Simulation summary

Ni4SnGe(010) [Pmn2_1], spin polarization neglected by r²SCAN → surface energy 1.25 J/m²
GeSi2O6(011) [Pbcn], against: GaAs by HSE06, as a correction to r²SCAN+rVV10 (remark: about 0.8 eV less on a face of like energy) → ionisation energy by HSE06 8.80 eV, electron affinity by HSE06 2.81 eV